Simulation summary

With rev-vdW-DF2, we obtain for Hf(CH3NCH2)(N(CH3)2)3 adsorbed on Si-terminated HfSi(210) (axes b < c < a) a r_max(Hf–N), adsorbate-internal bonds of 2.33 angstrom and a r_max(C–N), adsorbate-internal bonds of 1.49 angstrom.